Simulation summary

Compound & Symmetry & Theory & Calculated difference between the lowest direct gap and the fundamental band gap in mBJ [eV] \\
\hline
cubic MoSeBr & F-43m, cubic & mBJ & 0.00 \\
KLuS2 & R-3m & mBJ & 0.75 \\